First-principles data

VRuCoAl intermetallic (P4mm) (on the lattice of VRuCoGa) was studied in mBEEF, where its net spin moment equals 0.29 μ_B/atom.
CrCu3 (Pmmn) (on the lattice of CrRh3) was studied in r2SCAN, where its net spin moment equals 1.01 μ_B/atom.